Computed values

compound  space group  functional  ΔH<sub>f</sub> [eV/atom]  experiment
tetragonal Ga<sub>2</sub>TlZnRh<sub>4</sub>  I4/mmm  r2SCAN  -0.49  -
cubic RuNb<sub>3</sub>  Fm-3m  r2SCAN  -0.23  -
monoclinic Zr<sub>16</sub>Li<sub>31</sub>N<sub>31</sub>  Cm  r2SCAN  -1.29  -
tetragonal Pt<sub>2</sub>FeCr  P4/mmm  r2SCAN  -0.39  -
monoclinic AlRh<sub>2</sub>Nd<sub>2</sub>  C2/c  r2SCAN  -0.83  -
orthorhombic FeThB<sub>4</sub>  Pbam  r2SCAN  -0.49  -
tetragonal Bi<sub>2</sub>Al<sub>2</sub>Ru<sub>6</sub>Ti<sub>6</sub>K  P-4m2  r2SCAN  -0.69  -
InGa2AlO6  Pna21  r2SCAN+rVV10  -2.36  -
monoclinic Nb<sub>8</sub>Al<sub>7</sub>MnO<sub>31</sub>F  Cm  r2SCAN  -3.03  -
rhombohedral In<sub>3</sub>CdAs<sub>3</sub>Te  R3m  r2SCAN+rVV10  -0.35  -
Mn(H₂PO₃)(H₂PO₂)  #9  r2SCAN+U+rVV10  -1.52  -
hexagonal W<sub>3</sub>Zr<sub>2</sub>Si  P6<sub>3</sub>/mmc  r2SCAN  -0.29  -
WSi2  C2/m  PBEsol  -0.41  WSi2 (tetragonal, I4/mmm): formation enthalpy = -22.4 kcal/mol
orthorhombic CsSeH  Cmc2<sub>1</sub>  HSE06  -0.79  CsSeH (Pm-3m): formation enthalpy = -36.7 kcal/mol (298 K)
monoclinic Cu<sub>27</sub>Se<sub>16</sub>  Pm  r2SCAN  -0.14  -
triclinic PbGe<sub>24</sub>Si<sub>11</sub>O<sub>72</sub>  P1  r2SCAN  -2.08  -
cubic YTl<sub>3</sub>O<sub>6</sub>  Ia-3  HSE06  -1.34  -
Mg4Al6O12S  I-43m  r2SCAN  -3.07  -
monoclinic Al<sub>5</sub>LiSb<sub>4</sub>Te<sub>2</sub>  C2  r2SCAN+rVV10  -0.37  -
hexagonal Ta<sub>2</sub>Hf<sub>2</sub>C<sub>3</sub>As  P6<sub>3</sub>/mmc  PBEsol  -0.84  -
hexagonal Co<sub>2</sub>Ge  -  r2SCAN  0.07  -
orthorhombic Al<sub>2</sub>Si<sub>2</sub>O<sub>7</sub>  Pnma  r2SCAN  -3.08  Al2Si2O7 (phase not stated): formation enthalpy = -767.5 kcal/mol (298 K)
rhombohedral Pa<sub>3</sub>KO<sub>8</sub>  R-3m  r2SCAN+rVV10  -3.62  -
cubic Th<sub>7</sub>N<sub>8</sub>  Fm-3m  r2SCAN  -1.59  -
orthorhombic CdGe<sub>2</sub>O<sub>5</sub>  Pbam  r2SCAN  -1.70  -
tetragonal AlMg<sub>2</sub>AgTe<sub>4</sub>  I-4  r2SCAN  -0.74  -
Ag  Pmmm  r2SCAN+rVV10  0.05  -
orthorhombic Sn<sub>2</sub>KI<sub>4</sub>Br  Cmcm  r2SCAN  -0.85  -
hexagonal ZrHf<sub>2</sub>CaN<sub>4</sub>  P6<sub>3</sub>/mmc  r2SCAN  -1.91  -
triclinic Tm<sub>2</sub>SiO<sub>5</sub>  P-1  r2SCAN  -3.71  -
monoclinic Sn<sub>2</sub>In<sub>3</sub>Cu<sub>3</sub>Pt<sub>2</sub>Hf<sub>5</sub>  Cm  r2SCAN  -0.56  -
ilmenite-type SnMgO<sub>3</sub>  R-3  r2SCAN  -2.31  -